We ran rev-vdW-DF2 on TaMo2O8 in P-3m1 and found that its theoretical band-gap energy is 0.00 eV. We ran DFT-PBEsol on Al6CuNiAg2 in Amm2 and found that its theoretical band-gap energy is 0.00 eV. When Al3Cu4PtRu2 in P3m1 is calculated with BEEF-vdW, the theoretical band-gap energy is 0.00 eV. When Zn2SiO4-V is calculated with DFT-PBEsol, the theoretical band-gap energy is 2.19 eV. As measured, Zn2SiO4 (willemite, R-3) has a band gap of 5.4 eV.